Calculated properties

* In<sub>3</sub>Pd<sub>2</sub> in #164, -2.4% axial strain in the [0001] direction: r2SCAN lowest optical phonon at the zone centre (negative if imaginary) 89.39 cm⁻¹
* AlAg<sub>4</sub> in #71, under an applied pressure of 10 GPa: PBEsol lowest optical phonon at the zone centre (negative if imaginary) 73.48 cm⁻¹